| Compound | Method | Remark | Refractive index at 1550 nm |
|---|---|---|---|
| glassy As4TeSe5 | r2SCAN with HSE06's shift | a learned potential made the glass | 3.088 |
| glassy AsTeSe (atomic ratio As:Te:Se = 5:25:70) | r2SCAN with HSE06's shift | a learned potential made the glass | 3.303 |
| glassy AsSeS (atomic ratio As:Se:S = 18:49:33) | r2SCAN with HSE06's shift | a learned potential made the glass | 2.549 |
| glassy Sb3S2 | r2SCAN with HSE06's shift | a learned potential made the glass | 4.205 |
| glassy GeSbTe (atomic ratio Ge:Sb:Te = 16:20:64) | r2SCAN with HSE06's shift | a learned potential made the glass | 4.996 |
| glassy PSeS (atomic ratio P:Se:S = 5:10:85) | r2SCAN with HSE06's shift | a learned potential made the glass | 2.130 |
| amorphous Ge18Sb15Ga10Te57 | r2SCAN with HSE06's shift | a learned potential made the glass | 4.393 |
| glassy GeTeSe (atomic ratio Ge:Te:Se = 37:50:13) | r2SCAN with HSE06's shift | a learned potential made the glass | 4.231 |